Computed values

optB88-vdW//r2SCAN+rVV10 gives the reaction [C6H15O3Si]* + Ru(tmm)(CO)3 → [C6H15O3Si]Ru(tmm)(CO)2* + CO (Ru(tmm)(CO)3 = tricarbonyl(trimethylenemethane)ruthenium) at a full inhibitor layer of trimethoxy(propyl)silane (bound by Si(nPr)(OMe)3 → SiC6H15O3* + ½ H2; 1.9 per nm²) on bare ruthenium(0001) (1.57 nm² cell) (remark: not checked against measurements; the separated products may be too high) a ΔE, separated reactants → separated products of 0.99 eV.